First-principles data

Task: estimate the r2SCAN+rVV10 result for the reaction Ru(dmbd)(CO)3 → C9H9O3Ru* + H* (by C-H scission; Ru(dmbd)(CO)3 = tricarbonyl(2,3-dimethylbutadiene)ruthenium) at a full inhibitor layer of acetic acid (bound by AcOH → C2H3O2* + ½ H2; 7.6 per nm²) on clean Ru(0001) (simulation cell cross-section 1.57 nm²) (remark: not checked against measurements; from a constrained structure, not a true saddle; the inhibitors move aside, over an unknown barrier).
Answer: TS energy relative to separated reactants 4.73 eV, activation energy Ea referenced to the adsorbed state 5.17 eV and ΔETS, inhibited minus uninhibited surface, each at its best site 8.58 eV

Task: estimate the a collision-limit estimate on ωB97M-V//PBE0-D3(BJ) result for the gas-phase reaction P(NHMe)3 → P(NHMe)2 + NHMe (remark: not checked against measurements).
Answer: log10(k∞,max/s⁻¹) at 200 °C -15.9, log10(k∞,max/s⁻¹) at 300 °C -9.7 and log10(k∞,max/s⁻¹) at 400 °C -5.3

Q: What does binary-encounter-Bethe (BEB) theory on Hartree-Fock orbitals with an ωB97M-V threshold give for gaseous InCl2(NC4H8) (name: dichloro(pyrrolidino)indium) (remark: not checked against measurements)?
A: The electron-impact TICS at 10 eV is 0.251 Å², the electron-impact TICS at 12 eV is 0.579 Å², the electron-impact TICS at 15 eV is 2.60 Å², the electron-impact TICS at 20 eV is 7.25 Å², the electron-impact TICS at 30 eV is 13.9 Å² and the electron-impact TICS at 50 eV is 19.8 Å².

Q: What does r2SCAN-D4//ωB97X-D3(BJ) give for the gas-phase dissociative ionization e⁻ + NiCl2(py) → NiCl(py) + Cl⁺ + 2 e⁻ (py: pyridine) (remark: not checked against measurements)?
A: The minimum energy thermochemically required for the reaction at 0 K is 16.57 eV.

Task: estimate the HSE06//r2SCAN+rVV10 result for AlN(10-10), with one NH2 on each top Al and one H on each top N, after adsorbing 2.2 HCl per nm² (0.93 nm^2 surface supercell).
Answer: vacuum level shift relative to the unmodified surface, referenced to the electrostatic potential deep in the slab 1.26 eV

Q: What does RPBE on rescaled r2SCAN geometries give for a free-standing [111] nanowire (d = 0.75 nm) of RhSi (P2_13) (28 atoms/cell, cell formula Rh14Si14) (remark: partly reconstructed from the ideal cut)?
A: The smeared DOS at EF (Fermi level inside the gap) is 0.124 states/(eV atom).

Task: estimate the HSE06-D3(BJ)//r2SCAN+rVV10 result for the reaction N-H* + MoO2Br2 → N-MoO2Br* + HBr at a full inhibitor layer of acetylacetone (enol) (bound by Hacac + NH2* → C5H7O2* + NH3; 3.4 per nm²) on amorphous Si3N4 with 4.3 NH2 and 4.3 NH per nm² (1.16 nm² cell) (remark: not checked against measurements; its edge-sharing tetrahedra may be unusually reactive; one patch of a glass that a learned potential made; other bonds change too; the slab has a lower form).
Answer: reaction energy to the adsorbed products, relative to the separated reactants 0.04 eV

Q: What does LDA give for a single layer of Ga2Se3 adopting an α-In2Se3-type lattice (ε_biaxial = +2%, homogeneous +P to −P switching, clamped cell) (remark: not checked against measurements)?
A: The switching barrier is 69.24 meV per 5-atom cell.

Task: estimate the r²SCAN result for Ge-substituted Pca2₁ Hf0.25Zr0.75O2, 6.25% of cation sites (zero external stress, single Zr23Hf7Ge2O64 SQS cell, concerted ferroelectric switching by O migration across the cation layers via Pbcm) (remark: not checked against measurements).
Answer: barrier height for polarization switching 168.2 meV per formula unit, relative energy of the reversed state (initial state = 0, dopants not redistributed) -0.1 meV per formula unit and Ps along c (ΔP/2) 79.3 μC cm⁻²

Q: What does r2SCAN-D4//ωB97X-D3(BJ) give for the gas-phase dissociative ionization e⁻ + Si(OMe)4 → Si(OMe)3 + OCH3⁺ (rearranged) + 2 e⁻ (remark: not checked against measurements)?
A: The minimum energy thermochemically required for the reaction at 0 K is 12.40 eV.

Q: What does transition-state theory on optB88-vdW//r2SCAN+rVV10 give for TaCl5 adsorbed on a full inhibitor layer of aniline (bound by aniline → C6H6N* + ½ H2; 2.0 per nm²) on bare W(110) (1.48 nm² cell) (remark: not checked against measurements; the inhibitors move aside, over an unknown barrier; with estimated vibrations)?
A: The kB T² d ln k_des/dT for molecular desorption at 400 °C is 2.35 eV, the common logarithm of k_des in s⁻¹ for the molecularly adsorbed species leaving intact at 250 °C is -4.9, the common logarithm of k_des in s⁻¹ for the molecularly adsorbed species leaving intact at 400 °C is 0.2 and the common logarithm of k_des in s⁻¹ for the molecularly adsorbed species leaving intact at 550 °C is 3.4.

Q: What does LAK + Boltzmann transport with a constant mean free path give for Pt2YSi (Pnma) (r²SCAN geometry, cell setting with c < b < a) (remark: not checked against measurements)?
A: The transverse orbital magnetoresistance ratio averaged over three axes for field times mean free path of 100 T nm is 1.5 %, the transverse orbital magnetoresistance ratio averaged over three axes for field times mean free path of 1000 T nm is 47 %, the orbital magnetoresistance with field parallel to current (average of three axes, B times mean free path = 100 T nm) is 1.0 % and the orbital magnetoresistance with field parallel to current (average of three axes, B times mean free path = 1000 T nm) is 27 %.

Task: estimate the r2SCAN-D4//ωB97X-D3(BJ) result for the gas-phase dissociative electron attachment e⁻ + MoCl3(OEt) → MoCl2(OEt) + Cl⁻ (remark: not checked against measurements).
Answer: minimum energy thermochemically required for the reaction at 0 K 0.04 eV

Q: What does RPBE on rescaled r2SCAN geometries give for a substrate-free layer, 1.24 nm thick, parallel to the (111) plane of NiSi2 (Fm-3m) (12-atomic-layer slab, Si-terminated on both sides, unrelaxed spacing of 0.78 Å to the subsurface Ni layer, ordered F adlayer of 8 atoms/nm² on the top surface)?
A: The DOS at EF per conductor atom is 0.271 states/(eV atom).

Task: estimate the r2SCAN+rVV10 result for the reaction HF(g) → F(surface) + 1/2 H2(g) on initially clean Cu(110) after adsorption of 8.4 F atoms per nm² (0.72 nm^2 surface supercell) (remark: this method missed its lab check).
Answer: cumulative average reaction energy up to this coverage, starting from zero -0.45 eV

Task: estimate the DD-RSH-CAM result for the point defect B_W in 2H-WSe2 (remark: this method missed its lab check on levels).
Answer: PL FWHM (300 K, electron capture, initial charge 0) 0.17 eV

Task: estimate the CCSD(T)//ωB97X-D3(BJ) result for the gas-phase dissociative electron attachment e⁻ + Li(Me-amd) → Li + Me-amd⁻ (Me-amd: N,N'-dimethylacetamidinato) (remark: not checked against measurements).
Answer: minimum energy thermochemically required for the reaction at 0 K 2.10 eV

Task: estimate the rev-vdW-DF2 result for the band of the O-H stretch of hydrogen-bonded OH bonded to Si (one mode per cell) on a-SiO2 with OSi(CH3)3 and OH surface densities of 2.1 and 2.1 nm⁻² (supercell cross-section 1.5 nm²) (remark: one small patch, and a learned potential made the glass).
Answer: bond length averaged over the stretching bonds 0.984 Å

Q: What does HSE06 (relaxed in HSE06) give for self-trapped holes (a peroxide at charge +2) in amorphous In-Ga-Zn oxide (In:Ga:Zn = 4:2:3) (on atoms within a few Å of an O site at the top of the valence band, originally bonded to In at 2.10 Å, In at 2.11 Å, In at 2.17 Å, Zn at 2.34 Å) (remark: a learned potential made the glass; not checked against measurements, and a related check on crystals missed; one site in one model)?
A: The transition level ε(0/2+) measured down from the CBM is 1.54 eV, the transition level ε(+/2+) measured down from the CBM is 1.31 eV, the transition level ε(0/+) measured down from the CBM is 1.76 eV, the transition level ε(0/2+) measured from the VBM is 0.85 eV, the transition level ε(+/2+) measured from the VBM is 1.07 eV and the transition level ε(0/+) measured from the VBM is 0.62 eV.

Task: estimate the HSE06 on r2SCAN geometries result for an O atom (bonded to 3 In and 1 Zn at 2.06 to 2.23 Å) in low-density amorphous InGaZnO4 (5.53 g/cm³) (non-defective cell, melt-quench realization 4) (remark: such values missed their lab check; a learned potential made the glass).
Answer: NQCC C_Q for ¹⁷O 4.26 MHz

Q: What does r²SCAN give for an O atom (bonded to 1 In and 2 Ga; 3.90 Å from the defect) at interstitial H (charge -1; as a hydroxyl; nearest metals Ga at 2.4 Å, Zn at 2.5 Å, Zn at 2.5 Å, Zn at 2.7 Å and Ga at 2.7 Å) in amorphous InGaZnO_x (In/Ga/Zn molar ratio 1/3/2) (remark: such values missed their lab check; a learned potential made the glass; metals trap two of the electrons, and in HSE06 such forms are almost never as stable as charge +1; includes a lasting rearrangement of the glass)?
A: The NQCC C_Q for ¹⁷O is 5.82 MHz and the quadrupolar asymmetry parameter ηQ is 0.43.

Task: estimate the r2SCAN+rVV10//rev-vdW-DF2 result for (CH3)2NNH2(ad) → CH3N(CH2)NH2(ad) + H(ad) on β-Mo2N(001) (Mo/N-terminated) (remark: not checked against measurements).
Answer: reaction energy relative to isolated adsorbed species, without coadsorbate interactions -0.49 eV

Q: What does rev-vdW-DF2 give for the bond-breaking step that turns adsorbed CHOH into adsorbed COH plus hydrogen adatom on Co/Si-terminated CoSi2(110) (remark: this method missed its lab check)?
A: The Ea from the adsorbed reactant is 1.02 eV.

Q: What does rev-vdW-DF2 give for the band of the O-H stretch of OH bonded to two Al (the higher in wavenumber of 2 such; 3 modes per cell) at the reacting site before the step O-H* + MoF6 → O-MoF5* + HF on hydroxylated α-Al2O3(0001) surface with 15.3 bridging OH groups per nm² (supercell cross-section 1.4 nm²) (remark: not checked against measurements)?
A: The IIR per cell (E ⊥ surface) is 31 km/mol.